[HSE06 on r2SCAN geometries] glassy In2O3, O atom (bonded to 3 In; 2.87 Å from the defect) at an O vacancy (charge 0; the missing O was bonded to 3 In; nearest metals In at 1.5 Å, In at 2.0 Å, In at 2.3 Å, In at 3.4 Å and In at 3.6 Å) (remark: such values missed their lab check; a learned potential made the glass; it may ionize in a larger cell): quadrupole coupling C_Q of ¹⁷O = 5.66 MHz
[optB88-vdW//rev-vdW-DF2] NH2(ads) → NH(ads) + H(ads) on TiSi(210) (Si termination, b < c < a setting) (remark: not checked against measurements): reaction energy (each species adsorbed separately) = -0.46 eV
[rev-vdW-DF2//r2SCAN+rVV10] amorphous TiO2 with 4.1 OH per nm², reaction MoO2(acac)2 → MoO2(acac)* + acac* (MoO2(acac)2 = bis(acetylacetonato)dioxomolybdenum), 1.46 nm² cell (remark: r2SCAN+rVV10 missed its lab check on barriers; a higher saddle may lie on the way; an unconfirmed saddle; one patch of a glass that a learned potential made): transition-state energy (relative to the separated reactants) = -0.74 eV
[r2SCAN + Boltzmann transport with electron-phonon scattering] CrB-type VB, unit cell chosen so that c < a < b (remark: this method missed its lab check): phonon-limited resistivity at 295 K (along a) = 13.2 μΩ cm, phonon-limited resistivity at 295 K (along b) = 8.67 μΩ cm, phonon-limited resistivity at 295 K (along c) = 8.83 μΩ cm, phonon-limited resistivity at 295 K (from the conductivity's mean over directions) = 9.85 μΩ cm, electron mean free path at 295 K, as ρλ over the phonon-limited resistivity = 13.6 nm
[DD-r2SCAN] β-Si3N4, O interstitial, overall spin moment 1 μB when the defect charge is -1, 0 μB when it is -2 (remark: one charge is never the lowest (negative U); the carrier changes its orbital on the way; one vibration describes it poorly; such barriers missed their lab check, and real ones can be far lower): classical capture barrier from the configuration-coordinate curves (electron capture at charge -1) = 1.60 eV, Marcus capture barrier (electron capture at charge -1) = 0.66 eV, Marcus capture barrier (hole capture at charge -2) = 0.20 eV
[binary-encounter-Bethe (BEB) theory on Hartree-Fock orbitals with an ωB97M-V threshold] gaseous BaMe, name: methylbarium (remark: not checked against measurements; too low, as an outer core shell is left out): total electron-impact ionization cross section at 50 eV = 10.7 Å², total electron-impact ionization cross section at 70 eV = 9.84 Å², total electron-impact ionization cross section at 100 eV = 8.59 Å², total electron-impact ionization cross section at 200 eV = 5.93 Å², total electron-impact ionization cross section at 500 eV = 3.15 Å², total electron-impact ionization cross section at 1000 eV = 1.84 Å²
[PBE0-D3(BJ)//ωB97X-D3(BJ)] gaseous W(CO)(N2), name: carbonyl(dinitrogen)tungsten (remark: not checked against measurements; a ground state's spin is unsure; an electronic state is unsure; lacks the spin-orbit correction; not a one-electron transition, so may not be a spectrum's first strong band): vertical electron affinity = 1.14 eV
[harmonic transition-state theory on RPBE//rev-vdW-DF2] H-transfer step from adsorbed SiH3CH3 to the Cu(111) surface, SiH3CH3* → SiH2CH3* + H*: log10 of the backward rate constant in s⁻¹ (300 °C, per site at unit coverages) = 9.3, log10 of the reaction probability per collision from the gas (300 °C) = -6.6